r2SCAN+rVV10 gives a freestanding HfO₂ membrane with (111) faces and 4 cation layers, derived from the monoclinic P21/c polymorph (without adsorbed species) (remark: this method missed its lab check) an interlayer relaxation between cation layers 1 and 2 relative to the bulk (numbered from the surface, averaged over both faces) of -0.2 % and an interlayer relaxation between cation layers 2 and 3 relative to the bulk (numbered from the surface, averaged over both faces) of 0.3 %.